Simulation summary

With PET-MAD-S 1.6 (machine-learned potential), we obtain for intermetallic Pt₄Sn (space group I4/m) (remark: without LO-TO splitting) a maximum zone-center phonon frequency (no LO-TO splitting) of 154 cm^-1.
With HISS+SOC, we obtain for CuIn4AlS8 (space group P-42m) (on the lattice of CuIn4AlSe8) a calculated bandgap energy of 2.0 eV.
Calculations on GaBrI₂ (space group Cm) (using the AlBrI₂ cell parameters) with rVV10 yield a calculated min. direct gap of 1.472 eV.
Calculations on Ba₄FeCoO₆ (barium iron cobalt oxide) (space group C2/m) with HSE06 (remark: doubtful) yield a hole effective mass (harmonic mean over directions) of 0.993 m0.
With r2SCAN+rVV10, we obtain for YFeB₂O₆ (space group R-3) (remark: not the ground state) a V/N of 10 Å³ per atom.
With r²SCAN, we obtain for Au2PdIn (space group I4/mmm) a V/N of 18 Å³ per atom.
Calculations on K₂Li₂TiSe₄ (potassium lithium titanium selenide) (space group C222) ([100]–[001] shear strain: +1.5%) with AM05 yield a strain energy E_s of 0.218 meV per atom and a shear stress of 0.171 GPa.
With MACE-MPA-0 (machine-learned potential), we obtain for TiNiCo4 (space group F-43m) (remark: without LO-TO splitting) a maximum zone-center phonon frequency (no LO-TO splitting) of 362 cm^-1.
Calculations on SrMg2PtZn (space group I4mm) with HSE06 (remark: doubtful: it includes the strain energy of another functional's geometry) yield a formation energy per atom of -0.5 eV per atom.
With PBEsol, we obtain for intermetallic Ba₂FeAg (space group R3m) a D_calc of 5.012 g/cc, an average nearest-neighbor distance of 2.978 Å, an a of 4.485 Å, a length of lattice vector c of 25.02 Å and an average distance from the Ag site to its 3 nearest neighbors of 2.589 Å.
With r²SCAN, we obtain for intermetallic TiHf₄ (space group R-3m) (remark: doubtful) a V/N of 22 Å³ per atom.
With PBEsol, we obtain for CdN₆ (cadmium nitride) (space group C2) a lowest ω_opt(Γ) (< 0 if imaginary) of 50.62 cm^-1, a direction-averaged optical dielectric constant of 3.470 and a directionally averaged long-wavelength refractive index of 1.863.
Calculations on Mg₃Zn₂S₃Se₂ (space group Cm) with vdW-DF2 (remark: doubtful) yield a hole effective mass (harmonic mean over directions) of 0.518 m0.
With r2SCAN+rVV10, we obtain for BaAu₂AlGe (barium gold aluminum germanide) (space group F222) a density of electronic states g(E) within roughly 0.4 eV on either side of the Fermi level of 0.413 states/eV per atom.
Calculations on PbGe₂Si₅ (space group Cm) with HISS yield a calculated min. direct gap of 1.081 eV.
Calculations on Cs₃Ag₂Cl₂Br₃ (space group I4/mmm) (under uniaxial strain of +2% in the [110] direction) with CHGNet 0.3.0 (machine-learned potential) yield a V/N of 39 Å³ per atom.